First-principles data

With PBEsol on HSE06 geometries, we obtain for copper incorporated on the silicon sublattice (Cu_{Si}) in 3C-SiC (3C polytype, charge +1, spin 1, about C3v symmetry, nucleus: Cu with 4 C at 2.00 to 2.03 Å, part of the defect and with the most spin) (remark: transition-metal guests' couplings missed their lab check; much of the isotropic part may be the PAW potential's error; the orbital term is left out, and may be large) an A_iso(⁶³Cu) of -65.3 MHz.
Calculations on nitrogen incorporated on the oxygen sublattice complexed with interstitial copper (N_{O}–Cu_{i}) in m-HfO2 (charge -1, spin 1/2, on the O site with 4 Hf at a mean 2.20 Å, about C1 symmetry, nucleus: Cu with 3 O at 1.97 to 2.24 Å, 1 N at 2.11 Å and 6 Hf at 2.63 to 2.82 Å, part of the defect and with the most spin) with hybrid DFT (HSE06) (remark: transition-metal guests' couplings missed their lab check; this charge is never the stable one) yield an A_iso(⁶³Cu) of 1669 MHz and a ⁶³Cu anisotropic hyperfine constant b (A∥ = a + 2b) of 47.4 MHz.
With DD-PBE0 on HSE06 geometries, we obtain for N on O's site next to interstitial Cu in α-Al2O3 [R-3c] (charge +1, spin 1/2, about C1 symmetry, nucleus: Cu with 1 N at 1.90 Å, 5 O at 1.96 to 2.05 Å and 2 Al at 2.22 to 2.25 Å, part of the defect and with the most spin) (remark: transition-metal guests' couplings missed their lab check; much of the isotropic part may be the PAW potential's error; the orbital term is left out, and may be large) an A_iso(⁶³Cu) of -90.4 MHz.